First-principles data

- HfIn (space group P4/mmm), (201) surface: r2SCAN γ_surf 1.5 J/m2